First-principles data

Q: What does hybrid DFT (HSE06) give for trigonal ordered Hg$_{0.5}$Cd$_{0.5}$Se in No. 156?
A: The theoretical E$_{g}$^dir is 0.615 eV.

Q: What does HSE06@PBE give for MgGeO2 in P4mm (at 6 GPa) (remark: doubtful: the step to a band edge, which was taken from another method's bands, may not hold here)?
A: The theoretical E$_{g}$^dir is 2.140 eV.

Task: estimate the DFT (PBE) result for monoclinic YSc$_{2}$Al$_{3}$N$_{6}$ in No. 5.
Answer: theoretical E$_{g}$^dir 1.725 eV

Q: What does hybrid DFT (HSE06) give for Al4SbAs3 in P-43m?
A: The theoretical E$_{g}$^dir is 1.409 eV.